- TiNb2WCo2 (I4mm), +1.5% biaxial strain parallel to (001): r2SCAN meta-GGA computed band gap E_g 0.00 eV
- CsIBr (Cm): HISS (remark: doubtful) electron effective mass 0.55 m_0
- Mg8TiSi3Se16 (Pm): GGA-PBEsol hole effective mass (harmonic mean over directions) 0.734 m_0
- Co2Cu7Sn3 (P3m1): TM (remark: doubtful: it includes the strain energy of another functional's geometry) E_f 0.00 eV per atom